First-principles data

Calculations on the V<sub>O</sub><sup>0</sup> defect (3-fold site) in rhombohedral Na<sub>2</sub>NbSbO<sub>6</sub> (R3) (40 atoms/cell) with HSE06@PBE yield a calculated largest gap near E<sub>F</sub> of 3.107 eV and a calculated occupied-unoccupied gap of 3.107 eV.
With DFT-LDA, we obtain for the (100) surface of Li2Bi2Se3S (Imm2) (5.6 Å film) an E<sub>vac</sub> − E<sub>VBM</sub> of 5.07 eV.